Compound; Space group; Case; lab value; Method; Remark; Result
SSc4Se5; #12; -; -; r2SCAN; -; computed E_gap 0.00 eV
AsInSeZn; #160; -; -; HSE06; -; computed E_gap 0.98 eV
Bi2BrO4Sm; #123; copper on the bismuth site (Cu_Bi); -; r2SCAN, against HSE06's band edges; 4f levels left out; "acceptor charge transition level referenced to the VBM 1.00 eV; depth of the defect's deepest level from the nearer band edge 1.00 eV"
Hf2TiO6; P42/mnm; -; -; r2SCAN; -; "shear elastic modulus 112 GPa; Young's modulus 289 GPa"
BN3Zr4; #221; -; -; r2SCAN+rVV10; -; total magnetic moment per atom 0.00 μB per atom
CuHf4N3(01-18) surface; #166; -; -; r2SCAN; -; E_vac − E_F 3.02 eV
BaCaPb; #62; -; -; r2SCAN+rVV10; -; enthalpy of formation -0.78 eV/atom
Sc32GeSb31; Im-3m; -; -; r2SCAN; -; "mass density 5.81 g/cc; ΔE vs. competing phases 454 meV/atom; cohesive energy of the solid 3.97 eV/atom; electronic density of states at the Fermi level N(E_F) 0.77 per eV per atom"
AuBr(001) surface; #138; -; -; r2SCAN+rVV10; -; "EA (semi-local DFT) 3.70 eV; semilocal ionization energy 5.51 eV"
InLu3(0001) surface; #194; -; -; r2SCAN; -; surface energy 1.06 J/m^2
ferroelectric LiO3Ta; #161; -; density = 7.45 g/cm³ (trigonal, single crystal, 298 K); r2SCAN; -; "mass density 7.45 g/cc; ΔE vs. competing phases -38 meV/atom; cohesive energy of the solid 6.56 eV/atom"
AlAu3Cu4; #123; -; -; r2SCAN; -; incompressibility 155 GPa